We ran harmonic transition-state theory on RPBE//rev-vdW-DF2 on the dissociation of adsorbed HCl into adsorbed Cl and H on Mo(110) with 8.0 preadsorbed N atoms per nm² (supercell area of 1.12 nm²) and found that its log10 of the backward rate constant in s⁻¹ (300 °C, per site at unit coverages) is 1.2.